Calculated properties

Q: What does optB88-vdW//rev-vdW-DF2 give for the reaction SiH3CH3* → SiH2CH3* + H* on Si-terminated IrSi(011) (axes b < a < c) precovered with 2.5 CH2CHCH2 per nm² (slab area 1.57 × 10⁻¹⁴ cm² per cell) (remark: the same calculation in rev-vdW-DF2 missed its lab check on clean surfaces' barriers; any barrier to entering the layer is left out)?
A: The transition-state energy relative to the gas-phase reactant is -0.07 eV.

Q: What does rev-vdW-DF2 give for the reaction Mo((CH3)3CN)2Cl2* → Mo(CH3C(CH2)(CH3)N)((CH3)3CN)Cl2* + H* on Mo(110) precovered with 11.4 O per nm² (1.75 nm² cell) (remark: this method missed its lab check on clean surfaces' barriers; the layer has a lower arrangement that the search missed; the barrier may be too high, as the path starts above the reactants' lowest state; the layer rearranges into a higher form than its reference, and a lower one may exist)?
A: The transition-state energy relative to the gas-phase reactant is -0.42 eV and the transition-state energy relative to that on the clean surface, both referenced to the gas phase is 4.42 eV.

Task: estimate the r2SCAN+rVV10//rev-vdW-DF2 result for the NbSi2(10-12) surface reaction NbBr5* → NbBr4* + Br* (Si-terminated slab, 13.7 at./nm² of preadsorbed Si) (slab area 1.53 × 10⁻¹⁴ cm² per cell) (remark: the same calculation in rev-vdW-DF2 missed its lab check on clean surfaces' barriers; the layer has a lower arrangement that the search missed; the barrier may be too high, as the path starts above the reactants' lowest state; the surface itself rearranges).
Answer: transition-state energy relative to the gas-phase reactant -1.59 eV

Q: What does RPBE//rev-vdW-DF2 give for the decomposition of surface-bound HCHO to surface-bound CH2 and O on Ru(0001) with 2.9 coadsorbed PF3 per nm² (slab area 1.02 × 10⁻¹⁴ cm² per cell) (remark: any barrier to entering the layer is left out)?
A: The transition-state energy relative to the gas-phase reactant is 0.40 eV.

Q: What does RPBE//rev-vdW-DF2 give for the dissociation of adsorbed WO2Cl2 into adsorbed WO2Cl and Cl on H-covered, Si-terminated tetragonal WSi2(112) (7.2 H nm⁻²) (slab area 1.24 × 10⁻¹⁴ cm² per cell) (remark: the saddle has no imaginary mode on a rigid slab; the layer rearranges into a higher form than its reference, and a lower one may exist)?
A: The transition-state energy relative to the gas-phase reactant is -0.51 eV and the transition-state energy relative to that on the clean surface, both referenced to the gas phase is 0.47 eV.

Task: estimate the r2SCAN+rVV10//rev-vdW-DF2 result for the dissociation of adsorbed SiH3N(CH3)2 into adsorbed SiH2N(CH3)2 and H on F-covered, Si-terminated tetragonal MoSi2(112) (14.5 F nm⁻²) (slab area 1.24 × 10⁻¹⁴ cm² per cell) (remark: the same calculation in rev-vdW-DF2 missed its lab check on clean surfaces' barriers; the layer has a lower arrangement that the search missed; the barrier may be too high, as the path starts above the reactants' lowest state; the surface itself rearranges; the layer rearranges into a higher form than its reference, and a lower one may exist; may include a further rebuilding of the surface).
Answer: transition-state energy relative to the gas-phase reactant 0.37 eV and transition-state energy relative to that on the clean surface, both referenced to the gas phase 1.27 eV

Q: What does rev-vdW-DF2 give for Ir(acac)3* -> Ir(CH3C(O)CC(CH3)O)(acac)2* + H* on Ir(111), CH3 precoverage 3.7 per nm² (1.61 nm² cell, acac: acetylacetonate) (remark: this method missed its lab check on clean surfaces' barriers; any barrier to entering the layer is left out)?
A: The transition-state energy relative to the gas-phase reactant is -1.06 eV.

Q: What does rev-vdW-DF2 give for the reaction Ni(iPr-dad)2* → Ni(iPr-dad)* + iPr-dad* on Ni/Si-terminated NiSi(111) precovered with 3.9 Cl per nm² (1.54 nm² cell, iPr-dad: 1,4-diisopropyl-1,4-diazabutadiene) (remark: this method missed its lab check on clean surfaces' barriers; the search may have missed a lower arrangement of the layer)?
A: The transition-state energy relative to the gas-phase reactant is 0.42 eV.